Simulation summary

Formula, Space group, Case, Theory, Remark, Result
O₈Ta₃(001) surface, "Pmma, #51", -, DFT (r2SCAN), -, work function 7.18 eV
Rh₃Ru₅, "Pmm2, #25", -, DFT (r2SCAN), -, shear modulus 162 GPa; Young's modulus 414 GPa
AlB₂BiO₆, "R3̄, #148", -, DFT (r2SCAN), -, volume 10.2 Å³/atom
Lu₂MoO₆, "C2/c, #15", -, DFT (r2SCAN), -, volume 12.2 Å³/atom
CaO₄Y₂, "Fd3̄m, #227", -, DFT (r2SCAN), -, shear modulus 49 GPa; Young's modulus 131 GPa
CuRb₃Se₂, "R3̄c, #167", face: (0 0 1), r²SCAN+rVV10, -, mean surface energy of the equilibrium shape 0.30 J/m²; share of the equilibrium shape on its main form of face 51 %; flatness of the equilibrium shape 1; elongation of the equilibrium shape 1.411; sphericity of the equilibrium shape 0.90; formation energy of a 5 nm particle -0.940 eV per atom
Mo₃Si₄(110) surface, "I4/mmm, #139", -, RPBE, -, adsorption energy of CO by RPBE -1.56 eV
As₂CuGa₃Te₂, "P4̄m2, #115", -, r²SCAN+rVV10, -, elongation of the equilibrium shape 1; flatness of the equilibrium shape 1.358; share of the equilibrium shape on its main form of face 56 %; mean surface energy of the equilibrium shape 0.67 J/m²; formation energy of a 5 nm particle -0.231 eV per atom; sphericity of the equilibrium shape 0.93
BF₇Sn₂, "Pnma, #62", -, r²SCAN+rVV10, -, formation energy -2.73 eV/atom
AgNbO₃ (silver niobium oxide), "Cmcm, #63", (001) slab, r²SCAN+rVV10, about 0.4 eV more on a face of like energy; a learned potential puts a cut that couldn't be used 0.21 J/m² lower; the crystal distorts in a learned potential, semilocal electron affinity 4.36 eV; semilocal ionisation energy 5.70 eV
Hf6ON, R-3, "neutral N vacancy, N-rich", DFT (r2SCAN), -, formation energy 3.94 eV
Ga₇La₈O₂₄Sb, "P1̄, #2", spin-restricted, hybrid DFT (HSE06), -, density 7.07 g/cm³
AsTa₃Te₃, "P6₃/m, #176", -, r²SCAN+rVV10, -, shear modulus 55 GPa; Young's modulus 136 GPa
ordered Sr₀.₂Ca₀.₈O, "C2/m, #12", -, QSGW with the vertex, -, band gap by QSGW with the vertex 7.53 eV; least direct gap by QSGW with the vertex 7.87 eV
AsMgPSn, "Cc, #9", elements: metals, DFT (r2SCAN), -, energy of the cheapest swap of two unlike atoms 0.85 eV
BHf₂In, "P6₃/mmc, #194", -, DFT (r2SCAN), -, elongation of the equilibrium shape 1; flatness of the equilibrium shape 1.03; share of the equilibrium shape on its main form of face 40 %; mean surface energy of the equilibrium shape 1.76 J/m²; formation energy of a 5 nm particle -0.244 eV per atom; sphericity of the equilibrium shape 0.93